## YAu (space group Cmcm)
r2SCAN results
root-mean-square displacement of yttrium atoms along a at 298 K: 0.093 Å
rms displacement of Y along the b axis at 298 K: 0.093 Å
298 K rms displacement ⟨u_c²⟩^(1/2) of yttrium atoms: 0.095 Å
root-mean-square displacement of gold atoms along a at 298 K: 0.107 Å
rms displacement of Au along the b axis at 298 K: 0.095 Å
298 K rms displacement ⟨u_c²⟩^(1/2) of gold atoms: 0.088 Å

## CdZnCo2F8 (space group Cmmm)
r2SCAN+U results
root-mean-square displacement of cadmium atoms along a at 298 K: 0.126 Å
rms displacement of Cd along the b axis at 298 K: 0.085 Å
298 K rms displacement ⟨u_c²⟩^(1/2) of cadmium atoms: 0.079 Å
root-mean-square displacement of zinc atoms along a at 298 K: 0.101 Å
rms displacement of Zn along the b axis at 298 K: 0.092 Å
298 K rms displacement ⟨u_c²⟩^(1/2) of zinc atoms: 0.078 Å

## NaBa3TaO6 (space group R-3c)
r2SCAN results
298 K rms displacement ⟨u_c²⟩^(1/2) of oxygen atoms: 0.089 Å
rms thermal displacement of O atoms normal to the c axis at 298 K: 0.098 Å

## orthorhombic Ca<sub>4</sub>AsNTe (space group Cmcm, no. 63)
r2SCAN+rVV10 results
root-mean-square displacement of nitrogen atoms along a at 298 K: 0.076 Å
rms displacement of N along the b axis at 298 K: 0.102 Å
298 K rms displacement ⟨u_c²⟩^(1/2) of nitrogen atoms: 0.076 Å
root-mean-square displacement of tellurium atoms along a at 298 K: 0.094 Å
rms displacement of Te along the b axis at 298 K: 0.083 Å
298 K rms displacement ⟨u_c²⟩^(1/2) of tellurium atoms: 0.094 Å

## orthorhombic CaTcO<sub>3</sub> (space group Pnma, no. 62)
r2SCAN results
root-mean-square displacement of calcium atoms along a at 298 K: 0.077 Å
rms displacement of Ca along the b axis at 298 K: 0.083 Å
298 K rms displacement ⟨u_c²⟩^(1/2) of calcium atoms: 0.080 Å
root-mean-square displacement of technetium atoms along a at 298 K: 0.050 Å
rms displacement of Tc along the b axis at 298 K: 0.051 Å
298 K rms displacement ⟨u_c²⟩^(1/2) of technetium atoms: 0.052 Å

## hexagonal YNb<sub>3</sub>S<sub>6</sub> (space group P6<sub>3</sub>/mcm, no. 193)
r2SCAN results
298 K rms displacement ⟨u_c²⟩^(1/2) of yttrium atoms: 0.063 Å
rms thermal displacement of Y atoms normal to the c axis at 298 K: 0.088 Å
298 K rms displacement ⟨u_c²⟩^(1/2) of niobium atoms: 0.063 Å
rms thermal displacement of Nb atoms normal to the c axis at 298 K: 0.059 Å
298 K rms displacement ⟨u_c²⟩^(1/2) of sulfur atoms: 0.073 Å
rms thermal displacement of S atoms normal to the c axis at 298 K: 0.072 Å

## stannite Cu<sub>2</sub>MgSnSe<sub>4</sub>
r2SCAN results
298 K rms displacement ⟨u_c²⟩^(1/2) of selenium atoms: 0.109 Å
rms thermal displacement of Se atoms normal to the c axis at 298 K: 0.110 Å

## trigonal Mg<sub>2</sub>Mn<sub>2</sub>Ta<sub>2</sub>O<sub>9</sub> (space group P-3c1, no. 165)
r2SCAN+U results
298 K rms displacement ⟨u_c²⟩^(1/2) of magnesium atoms: 0.081 Å
rms thermal displacement of Mg atoms normal to the c axis at 298 K: 0.072 Å
298 K rms displacement ⟨u_c²⟩^(1/2) of manganese atoms: 0.081 Å
rms thermal displacement of Mn atoms normal to the c axis at 298 K: 0.077 Å
298 K rms displacement ⟨u_c²⟩^(1/2) of tantalum atoms: 0.056 Å
rms thermal displacement of Ta atoms normal to the c axis at 298 K: 0.061 Å

## hexagonal HfCuSn (space group P6<sub>3</sub>mc, no. 186)
r2SCAN results
298 K rms displacement ⟨u_c²⟩^(1/2) of hafnium atoms: 0.069 Å
rms thermal displacement of Hf atoms normal to the c axis at 298 K: 0.074 Å
298 K rms displacement ⟨u_c²⟩^(1/2) of copper atoms: 0.121 Å
rms thermal displacement of Cu atoms normal to the c axis at 298 K: 0.084 Å
298 K rms displacement ⟨u_c²⟩^(1/2) of tin atoms: 0.080 Å
rms thermal displacement of Sn atoms normal to the c axis at 298 K: 0.070 Å

## D8m W<sub>5</sub>Si<sub>3</sub>
r2SCAN results
298 K rms displacement ⟨u_c²⟩^(1/2) of tungsten atoms: 0.056 Å
rms thermal displacement of W atoms normal to the c axis at 298 K: 0.053 Å
298 K rms displacement ⟨u_c²⟩^(1/2) of silicon atoms: 0.076 Å
rms thermal displacement of Si atoms normal to the c axis at 298 K: 0.057 Å

## trigonal TiP<sub>2</sub>O<sub>6</sub>F<sub>2</sub> (space group P-3, no. 147)
r2SCAN+rVV10 results
298 K rms displacement ⟨u_c²⟩^(1/2) of fluorine atoms: 0.105 Å
rms thermal displacement of F atoms normal to the c axis at 298 K: 0.139 Å

## orthorhombic Mg<sub>2</sub>SnGeN<sub>4</sub> (space group Pmn2<sub>1</sub>, no. 31)
r2SCAN results
root-mean-square displacement of magnesium atoms along a at 298 K: 0.070 Å
rms displacement of Mg along the b axis at 298 K: 0.068 Å
298 K rms displacement ⟨u_c²⟩^(1/2) of magnesium atoms: 0.075 Å
root-mean-square displacement of tin atoms along a at 298 K: 0.060 Å
rms displacement of Sn along the b axis at 298 K: 0.061 Å
298 K rms displacement ⟨u_c²⟩^(1/2) of tin atoms: 0.062 Å

## orthorhombic KFe<sub>2</sub>Se<sub>3</sub> (space group Cmcm, no. 63)
r2SCAN results
root-mean-square displacement of potassium atoms along a at 298 K: 0.208 Å
rms displacement of K along the b axis at 298 K: 0.258 Å
298 K rms displacement ⟨u_c²⟩^(1/2) of potassium atoms: 0.196 Å
root-mean-square displacement of iron atoms along a at 298 K: 0.126 Å
rms displacement of Fe along the b axis at 298 K: 0.153 Å
298 K rms displacement ⟨u_c²⟩^(1/2) of iron atoms: 0.110 Å

## orthorhombic NaYSiO<sub>4</sub> (space group Pnma, no. 62)
r2SCAN results
root-mean-square displacement of silicon atoms along a at 298 K: 0.065 Å
rms displacement of Si along the b axis at 298 K: 0.070 Å
298 K rms displacement ⟨u_c²⟩^(1/2) of silicon atoms: 0.066 Å
root-mean-square displacement of oxygen atoms along a at 298 K: 0.084 Å
rms displacement of O along the b axis at 298 K: 0.088 Å
298 K rms displacement ⟨u_c²⟩^(1/2) of oxygen atoms: 0.083 Å

## Na2PtH4 (space group I4/mmm)
r2SCAN results
298 K rms displacement ⟨u_c²⟩^(1/2) of sodium atoms: 0.136 Å
rms thermal displacement of Na atoms normal to the c axis at 298 K: 0.148 Å
298 K rms displacement ⟨u_c²⟩^(1/2) of platinum atoms: 0.112 Å
rms thermal displacement of Pt atoms normal to the c axis at 298 K: 0.115 Å
298 K rms displacement ⟨u_c²⟩^(1/2) of hydrogen atoms: 0.225 Å
rms thermal displacement of H atoms normal to the c axis at 298 K: 0.172 Å

## monoclinic Rb<sub>3</sub>CuO<sub>2</sub> (space group P2<sub>1</sub>/c, no. 14)
r2SCAN results
root-mean-square displacement of rubidium atoms along a at 298 K: 0.150 Å
rms displacement of Rb along the b axis at 298 K: 0.159 Å
298 K rms displacement ⟨u_c²⟩^(1/2) of rubidium atoms: 0.148 Å
root-mean-square displacement of copper atoms along a at 298 K: 0.130 Å
rms displacement of Cu along the b axis at 298 K: 0.129 Å
298 K rms displacement ⟨u_c²⟩^(1/2) of copper atoms: 0.126 Å

## trigonal ScAlIrO<sub>6</sub> (space group P-31c, no. 163)
r2SCAN results
298 K rms displacement ⟨u_c²⟩^(1/2) of oxygen atoms: 0.073 Å
rms thermal displacement of O atoms normal to the c axis at 298 K: 0.068 Å

## rhombohedral NaBa<sub>3</sub>BiO<sub>6</sub> (space group R-3c, no. 167)
r2SCAN results
298 K rms displacement ⟨u_c²⟩^(1/2) of sodium atoms: 0.090 Å
rms thermal displacement of Na atoms normal to the c axis at 298 K: 0.122 Å
298 K rms displacement ⟨u_c²⟩^(1/2) of barium atoms: 0.085 Å
rms thermal displacement of Ba atoms normal to the c axis at 298 K: 0.086 Å
298 K rms displacement ⟨u_c²⟩^(1/2) of bismuth atoms: 0.064 Å
rms thermal displacement of Bi atoms normal to the c axis at 298 K: 0.065 Å

## LaSiBO5 (space group P31)
r2SCAN results
298 K rms displacement ⟨u_c²⟩^(1/2) of lanthanum atoms: 0.071 Å
rms thermal displacement of La atoms normal to the c axis at 298 K: 0.068 Å
298 K rms displacement ⟨u_c²⟩^(1/2) of silicon atoms: 0.059 Å
rms thermal displacement of Si atoms normal to the c axis at 298 K: 0.063 Å
298 K rms displacement ⟨u_c²⟩^(1/2) of boron atoms: 0.065 Å
rms thermal displacement of B atoms normal to the c axis at 298 K: 0.070 Å

## tetragonal LiBiPd<sub>2</sub>O<sub>4</sub> (space group P4/nmm, no. 129)
r2SCAN results
298 K rms displacement ⟨u_c²⟩^(1/2) of lithium atoms: 0.111 Å
rms thermal displacement of Li atoms normal to the c axis at 298 K: 0.101 Å
298 K rms displacement ⟨u_c²⟩^(1/2) of bismuth atoms: 0.078 Å
rms thermal displacement of Bi atoms normal to the c axis at 298 K: 0.083 Å
298 K rms displacement ⟨u_c²⟩^(1/2) of palladium atoms: 0.082 Å
rms thermal displacement of Pd atoms normal to the c axis at 298 K: 0.072 Å

## RbY2CuS4 (space group Cmcm)
r2SCAN results
root-mean-square displacement of rubidium atoms along a at 298 K: 0.107 Å
rms displacement of Rb along the b axis at 298 K: 0.104 Å
298 K rms displacement ⟨u_c²⟩^(1/2) of rubidium atoms: 0.137 Å
root-mean-square displacement of yttrium atoms along a at 298 K: 0.080 Å
rms displacement of Y along the b axis at 298 K: 0.089 Å
298 K rms displacement ⟨u_c²⟩^(1/2) of yttrium atoms: 0.086 Å

## Rb3MnH5 (space group I4/mcm)
r2SCAN results
298 K rms displacement ⟨u_c²⟩^(1/2) of rubidium atoms: 0.168 Å
rms thermal displacement of Rb atoms normal to the c axis at 298 K: 0.172 Å
298 K rms displacement ⟨u_c²⟩^(1/2) of manganese atoms: 0.130 Å
rms thermal displacement of Mn atoms normal to the c axis at 298 K: 0.154 Å
298 K rms displacement ⟨u_c²⟩^(1/2) of hydrogen atoms: 0.240 Å
rms thermal displacement of H atoms normal to the c axis at 298 K: 0.249 Å

## trigonal Ag<sub>2</sub>Sc<sub>2</sub>HfS<sub>6</sub> (space group P-31m, no. 162)
r2SCAN results
298 K rms displacement ⟨u_c²⟩^(1/2) of sulfur atoms: 0.098 Å
rms thermal displacement of S atoms normal to the c axis at 298 K: 0.091 Å

## rhombohedral ZnAl<sub>10</sub>O<sub>16</sub> (space group R3m, no. 160)
r2SCAN results
298 K rms displacement ⟨u_c²⟩^(1/2) of zinc atoms: 0.067 Å
rms thermal displacement of Zn atoms normal to the c axis at 298 K: 0.061 Å
298 K rms displacement ⟨u_c²⟩^(1/2) of aluminum atoms: 0.060 Å
rms thermal displacement of Al atoms normal to the c axis at 298 K: 0.055 Å
298 K rms displacement ⟨u_c²⟩^(1/2) of oxygen atoms: 0.063 Å
rms thermal displacement of O atoms normal to the c axis at 298 K: 0.061 Å

## CoAuS2 (space group R-3m)
r2SCAN results
298 K rms displacement ⟨u_c²⟩^(1/2) of cobalt atoms: 0.062 Å
rms thermal displacement of Co atoms normal to the c axis at 298 K: 0.063 Å
298 K rms displacement ⟨u_c²⟩^(1/2) of gold atoms: 0.066 Å
rms thermal displacement of Au atoms normal to the c axis at 298 K: 0.129 Å
298 K rms displacement ⟨u_c²⟩^(1/2) of sulfur atoms: 0.065 Å
rms thermal displacement of S atoms normal to the c axis at 298 K: 0.072 Å

## tetragonal BaGa<sub>2</sub>Te<sub>4</sub> (space group P4/nbm, no. 125)
r2SCAN+rVV10 results
298 K rms displacement ⟨u_c²⟩^(1/2) of barium atoms: 0.152 Å
rms thermal displacement of Ba atoms normal to the c axis at 298 K: 0.121 Å
298 K rms displacement ⟨u_c²⟩^(1/2) of gallium atoms: 0.101 Å
rms thermal displacement of Ga atoms normal to the c axis at 298 K: 0.128 Å
298 K rms displacement ⟨u_c²⟩^(1/2) of tellurium atoms: 0.115 Å
rms thermal displacement of Te atoms normal to the c axis at 298 K: 0.123 Å

## y-Y<sub>2</sub>Si<sub>2</sub>O<sub>7</sub>
r2SCAN results
root-mean-square displacement of oxygen atoms along a at 298 K: 0.083 Å
rms displacement of O along the b axis at 298 K: 0.084 Å
298 K rms displacement ⟨u_c²⟩^(1/2) of oxygen atoms: 0.084 Å

## tetragonal Cu<sub>2</sub>MnGaSe<sub>4</sub> (space group I-42m, no. 121)
r2SCAN results
298 K rms displacement ⟨u_c²⟩^(1/2) of copper atoms: 0.128 Å
rms thermal displacement of Cu atoms normal to the c axis at 298 K: 0.127 Å
298 K rms displacement ⟨u_c²⟩^(1/2) of manganese atoms: 0.123 Å
rms thermal displacement of Mn atoms normal to the c axis at 298 K: 0.114 Å
298 K rms displacement ⟨u_c²⟩^(1/2) of gallium atoms: 0.108 Å
rms thermal displacement of Ga atoms normal to the c axis at 298 K: 0.110 Å

## trigonal BiMnInO<sub>6</sub> (space group P-31c, no. 163)
r2SCAN+U results
298 K rms displacement ⟨u_c²⟩^(1/2) of oxygen atoms: 0.081 Å
rms thermal displacement of O atoms normal to the c axis at 298 K: 0.075 Å

## orthorhombic Ca<sub>2</sub>MnO<sub>3</sub> (space group Immm, no. 71)
r2SCAN+U results
root-mean-square displacement of oxygen atoms along a at 298 K: 0.080 Å
rms displacement of O along the b axis at 298 K: 0.090 Å
298 K rms displacement ⟨u_c²⟩^(1/2) of oxygen atoms: 0.078 Å

## orthorhombic CsPrHgSe<sub>3</sub> (space group Cmcm, no. 63)
r2SCAN+rVV10 results
root-mean-square displacement of mercury atoms along a at 298 K: 0.146 Å
rms displacement of Hg along the b axis at 298 K: 0.167 Å
298 K rms displacement ⟨u_c²⟩^(1/2) of mercury atoms: 0.113 Å
root-mean-square displacement of selenium atoms along a at 298 K: 0.111 Å
rms displacement of Se along the b axis at 298 K: 0.123 Å
298 K rms displacement ⟨u_c²⟩^(1/2) of selenium atoms: 0.113 Å

## monoclinic Ba<sub>2</sub>GeTe<sub>2</sub>Se<sub>2</sub> (space group P2<sub>1</sub>/m, no. 11)
r2SCAN+rVV10 results
root-mean-square displacement of tellurium atoms along a at 298 K: 0.135 Å
rms displacement of Te along the b axis at 298 K: 0.161 Å
298 K rms displacement ⟨u_c²⟩^(1/2) of tellurium atoms: 0.116 Å
root-mean-square displacement of selenium atoms along a at 298 K: 0.127 Å
rms displacement of Se along the b axis at 298 K: 0.105 Å
298 K rms displacement ⟨u_c²⟩^(1/2) of selenium atoms: 0.128 Å